NiCuTe in F-43m, (110) surface, 8.2 Å film by DFT-LDA → vacuum work function 4.86 eV
NiSn₂ in #225, V_Ni⁰, 24-atom cell, Ni-rich by rev-vdW-DF2 (remark: doubtful: it includes the strain energy of another functional's geometry) → E_f 0.84 eV